Computed values

Calculations on Ta(CH₃)₃Cl₂* → Ta(CH₃)₃Cl* + Cl* on H-precovered, Si-terminated TaSi₂(101̄2) (13.8 H/nm²) (supercell area of 1.53 nm²) with rev-vdW-DF2 (remark: the surface itself rearranges) yield a stretched Ta-Cl bond length in the TS geometry (bond breaking) of 3.36 Å, a magnitude of the imaginary vibrational wavenumber at the saddle point, slab kept rigid of 23 1/cm, a net Bader charge of the adsorbate at the transition state of -0.24 e and a zero-point energy correction to the forward activation energy of -0.04 eV.